Calculated properties

We ran HSEsol on the (0 1 0) surface plane of barium copper telluride (BaCu2Te2) (Pnma) (6.6 Å slab) and found that its calculated min. direct gap is 1.697 eV.

We ran HSE12s on Mo substituting for Nb in NbIr2Rh (P4/mmm) (1 in 8) and found that its average DOS within approximately ±0.4 eV of the Fermi level is 0.310 states/eV per atom.

When AlAs2BGaP (C2) is calculated with WC (remark: doubtful), the electron effective mass is 0.39 m0.

We ran HSE06 on the (1 0 0) surface plane of mercury phosphide (HgP2) (Pna21) (19.6 Å slab) and found that its specific surface energy is 0.34 J/m2.

We ran PBEsol on Ir_Ta in 6H-Ba4O9Ta2 (P63/m) (substitution level 1/4) and found that its M_tot per cell is 2 Bohr magnetons and its maximum spin magnetic moment on a single atom is 1.047 Bohr magnetons.

When a (10-10) slab of calcium rhodium indium germanide (Ca3RhIn3Ge2) (≈13-Å-thick layer with the outermost Ca substituted by Ba, indices in the ordered crystal's lattice basis) is calculated with PBEsol, the vacuum work function is 2.35 eV.

We ran r2SCAN+D3(BJ) on BaSc2HfO6 (Pmc21) and found that its mean high-frequency relative permittivity is 4.557 and its n_avg (long-wavelength limit, mean over directions) is 2.135.

When the (010) surface of CaYO2Cl (C2/m) (3.9 Å film) is calculated with r2SCAN, the IP is 5.75 eV.

When Au substituting for Si in akimotoite (MgSiO3) (R-3) (12.5% Au) is calculated with DD-r2SCANH, the calculated HOMO-LUMO gap is 4.146 eV, the M_tot per cell is 1 Bohr magnetons and the maximum spin magnetic moment on a single atom is 0.413 Bohr magnetons.

We ran r2SCAN on AlBi4GaIn4P2 (C222) and found that its mean Al–neighbor distance (4 nearest neighbors) is 2.738 angstrom.

We ran EAM (force field) on Ta2Ni3 intermetallic (P4/nmm) (remark: doubtful: it relaxed to a cell whose proportions differ from the given one's by over 8%) and found that its atomic volume is 13.3 Å3/atom.

When neutral V_Mo (next to 5 Se and 1 Te) in a sheet of Mo2Se4Te2Zr (27-atom host supercell) is calculated with LDA (remark: doubtful), the vacuum work function is 5.08 eV.

When Nb5Mo4Al intermetallic (P4/mmm) is calculated with N12, the average DOS within approximately ±0.4 eV of the Fermi level is 0.720 states/eV per atom.

When the (0 0 1) surface plane of Pb4S3Se (P21/m) (11.9 Å slab) is calculated with PBEsol, the IP is 4.43 eV.

We ran HSE06+D3(BJ) on In6Ga2Te5SeS2 (Cm) and found that its calculated VBM–CBM gap is 0.57 eV.

We ran HSE06 on the (010) surface of SnGeTe3 (Ima2) (18.9 Å film) and found that its calculated VBM–CBM gap is 0.00 eV.

When S3Se2TeZn6 (Cm) is calculated with r2SCAN, the a is 14.68 angstrom, the lattice parameter b is 3.963 angstrom and the unit cell dimension c is 9.440 angstrom.

We ran r2SCAN+SOC on TiTaNbMo6 intermetallic (Fmm2) (remark: doubtful: it includes the strain energy of another functional's geometry) and found that its E_f is -0.08 eV per atom.

When Hf2Zr7 (P-62m) is calculated with PET-OMat-S (machine-learned potential), the lowest q = 0 optical phonon frequency ν_opt (minus sign if imaginary) is 19.23 1/cm.

We ran PBEsol on the (1 1 0) surface plane of Hf5RuRh4 intermetallic (P4/mmm) (9.3 Å slab) and found that its calculated VBM–CBM gap is 0.00 eV.

When a neutral Rb vacancy in RbTlZn2Sb2 (P-3m1) (24-atom cell) is calculated with r2SCAN, the average nearest-neighbor outward relaxation at the defect site is -0.006 angstrom and the largest atomic shift in the host crystal is 0.069 angstrom.

We ran r2SCAN+rVV10 on the (1 0 0) surface plane of lanthanum nickel silver silicide (LaNiAgSi2) (P4/nmm) (6.3 Å slab) and found that its vacuum work function is 3.94 eV.

We ran LDA on tungsten titanium molybdenum telluride (WTiMo2Te8) (P-6m2) and found that its average DOS within approximately ±0.4 eV of the Fermi level is 0.300 states/eV per atom.

When IrBiP (P21/c) is calculated with PBEsol, the compression modulus is 145 GPa.

We ran PBEsol on Bi substituting for Si in thortveitite (Sc2Si2O7) (C2/m) (1 in 8) and found that its substitution energy E_sub is 8.07 eV.

We ran PET-OMat-S (machine-learned potential) on neutral V_Al (site 3 of 3) in Y2TiPt3Al4 intermetallic (P-4m2) (30-atom supercell, elemental reference states) and found that its defect formation enthalpy ΔH_f is 0.96 eV.

We ran PBEsol on AsBa2Li4P3 (Amm2) and found that its atomic volume is 20.1 Å3/atom.

When a neutral Cu vacancy in GdAgCu4 (F-43m) (24-atom cell) is calculated with PBEsol, the average nearest-neighbor outward relaxation at the defect site is 0.001 angstrom and the largest atomic shift in the host crystal is 0.052 angstrom.

When the (0001) surface of BaMg3 (P63/mmc) (8.0 Å film) is calculated with optPBE-vdW, the calculated VBM–CBM gap is 0.00 eV.

When CoCu2Al2 (I4mm) is calculated with HSE06, the average DOS within approximately ±0.2 eV of the Fermi level is 0.270 states/eV per atom, the spin polarisation of the electronic states near the Fermi level is -29.51 % and the maximum spin magnetic moment on a single atom is 1.630 Bohr magnetons.

We ran SG4 on the (1 1 0) surface plane of Ce2Ru2Al intermetallic (Cmce) (10.1 Å slab) (remark: doubtful: the cells may differ in a second way, such as a distortion that only some of them made, so their differences needn't come from the stated change) and found that its average DOS within approximately ±0.2 eV of the Fermi level is 1.520 states/eV per atom.

When the (1 0 0) surface plane of cadmium mercury zinc sulfide (Cd2Hg2ZnS5) (I-4m2) (6.1 Å slab) is calculated with HSE06, the electron affinity is 4.01 eV.